DFT results

bixbyite In₂O₃ [Ia3̄], magnesium at the indium position, Q = +1, S = 1, In site, CN 6, avg. d(In–O) = 2.19 Å, ~C1 by r2SCAN on HSE06 geometries (remark: a lower, rearranged state exists) → summed spin population Σρ(In) -0.05 electrons, summed spin population Σρ(Mg) -0.01 electrons, summed spin population Σρ(O) 2.06 electrons